Simulation summary

Compound  Space group  Theory  Interband contribution to ε2 at 0.5 eV  Interband contribution to ε2 at 0.75 eV  Interband contribution to ε2 at 1 eV  Interband contribution to ε2 at 1.25 eV  Interband contribution to ε2 at 1.5 eV  Interband contribution to ε2 at 2 eV
Y2Zn3Si  Pmc21  r2SCAN  38  48  30  36  28  20